Computed values

| Crystal | Symmetry | Case | Theory | Remark | Isotropic ⁹¹Zr hyperfine coupling a [MHz] |
|---|---|---|---|---|---|
| monoclinic ZrO2 | P21/c | Si on Zr's site next to Ti on Zr's site, charge -1, spin 1/2, about C1 symmetry, nucleus: Zr with 7 O at 2.07 to 2.25 Å, 3.37 Å from the atom with the most spin | PBEsol on HSE06 geometries | hardly checked against measurements for such a metal; the isotropic part is numerically unsure by about 3 MHz; the isotropic part lacks core polarization | -4.38 |